First-principles data

monoclinic CoTi2Zr2 (C2/m); r2SCAN; electron occupation of the 4d subshell per zirconium atom: 3.2; Zr 4d-band center vs. E_F (occupied states): -1.65 eV; electron occupation of the 3d subshell per titanium atom: 2.9; Ti 3d-band center vs. E_F (occupied states): -1.33 eV; electron occupation of the 3d subshell per cobalt atom: 7.9; Co 3d-band center vs. E_F (occupied states): -2.17 eV